We ran DFT (r2SCAN) on the (001) surface of In14Hf7Zr13N30 [Pm] and found that its adsorption energy of whole H2O in r2SCAN is -0.09 eV. We ran r2SCAN+rVV10, against HSE06's band edges on H_i in BaAg2SiTe4 [I222, orthorhombic] and found that its formation energy of interstitial H⁺ at the valence-band top is 1.84 eV.